* ordered NaAl0.75Ga0.25PH (space group No. 8): DFT (PBEsol) m_h* (harmonic average over directions) 0.738 m0, energy of mixing ΔE_mix (reference states: NaAlPH and NaGaPH, both in space group P63mc) 0.915 meV per atom